Within hybrid DFT (HSE06), kalistrontite (potassium strontium sulfate) is found to have a calculated band gap of 7.92 eV. Within DFT (r2SCAN), La₅Pd₂Pt₅ (space group C2/m, monoclinic) is found to have a unscreened plasma energy of free electrons of 2.95 eV, a least unscreened plasma energy over polarisations of 2.66 eV, a lowest plasmon of 11.09 eV, a sunlight absorbed by an opaque piece of 48 %, a daylight through a 10 nm film of 30 % and a width of hyperbolic range of 0.00 eV.